Simulation summary

- monoclinic WSe3 [P2, monoclinic]: r2SCAN+rVV10 calculated band gap 1.32 eV
- tetragonal LaNdAcMnPO3Te [P4/nmm, tetragonal]: HSE06 (remark: 4f levels left out) calculated band gap 1.70 eV
- monoclinic Sn2VO5 [C2/c, monoclinic]: r2SCAN+U+rVV10 calculated band gap 0.78 eV
- hexagonal Zr2TiBe3Si3 [P-62m, hexagonal]: r2SCAN calculated band gap 0.00 eV